{"compound": "Ca₂Ni₄ZnP₃", "space_group": "C222, #21", "system": "sulfur at the phosphorus position (SP) (5-fold site), 1 out of 9", "method": "HSE12s", "density of states within about 0.4 eV of the Fermi level [states/eV per atom]": 0.322}
{"compound": "Mn₆Co₅Ni", "space_group": "Immm, #71", "method": "HSE", "remark": "doubtful: it includes the strain energy of another functional's geometry", "formation energy [eV/atom]": -0.01}
{"compound": "Au2In", "space_group": "Cmc21", "method": "PET-OMAD-S (machine-learned potential)", "remark": "without LO-TO splitting", "highest zone-center phonon frequency [cm-1]": 152}
{"compound": "YOs2Si2", "space_group": "I4/mmm", "system": "(100) surface, 6.2 Å film", "method": "PET-OMat-S (machine-learned potential)", "surface energy [J/m2]": 2.34}
{"compound": "Pt5S4Se3Te3", "space_group": "P1", "system": "neutral Pt vacancy (next to 2 S, 2 Se and 2 Te), 30-atom cell", "method": "HISS", "remark": "doubtful: the cell, or its vacuum, may be too small for this result", "density of states within about 0.4 eV of the Fermi level [states/eV per atom]": 0.110}
{"compound": "Sc2N", "space_group": "P63mc", "system": "(11-20) surface, 4.8 Å film", "method": "r²SCAN", "mean distance to the nearest neighbour [Å]": 2.069, "distance between the film's outermost nuclei [Å]": 3.263, "shortest distance between two atoms [Å]": 2.013}
{"compound": "RbErO₂", "space_group": "R3̄m, #166", "system": "(112̄0) slab, 3.4-Å-thick slab", "method": "MS1", "largest spin moment on one atom [μB]": 2.849}
{"compound": "Li₂CuRhO₄", "space_group": "P2/m, #10", "system": "aluminum at the copper position (AlCu), 1 out of 4", "method": "r²SCAN", "lattice constant a [Å]": 5.251, "lattice constant b [Å]": 2.844, "lattice constant c [Å]": 5.337, "mean distance from the doped site to its 4 nearest neighbours [Å]": 1.912, "change in volume per atom [%]": -2.333}
{"compound": "CrGeO₄", "space_group": "I4₁md, #109", "system": "(110) slab, 8.8-Å-thick slab", "method": "N12", "net magnetic moment [μB/atom]": 0.33}
{"compound": "NbCoTe₂", "space_group": "P3m1, #156", "system": "2D sheet, 3 layers thick", "method": "r²SCAN+D3(BJ)", "cleavage energy [J/m2]": 0.55}
{"compound": "FrRb₂Ag₃Sb₂", "space_group": "R3̄m, #166", "system": "neutral antimony-on-silver antisite defect (SbAg), calculated in a cell of 32 atoms", "method": "CAM-B3LYP", "remark": "doubtful", "net spin moment of the cell [μB]": 2, "largest spin moment on one atom [μB]": 0.579}
{"compound": "Fe₂Pt₃", "space_group": "Fdd2, #43", "method": "r²SCAN+rVV10", "density of states within about 0.4 eV of the Fermi level [states/eV per atom]": 0.659, "spin polarisation near the Fermi level [%]": -51.61, "largest spin moment on one atom [μB]": 3.391}